We ran r2SCAN on Al2SiSe (I-42d) and found that its volume is 23 Å³/atom.

When In2PbBr6 (No. 146) is calculated with HSE06, the computed minimum direct band gap is 3.194 eV and the reciprocal of the direction-averaged inverse hole effective mass is 2.380 m0.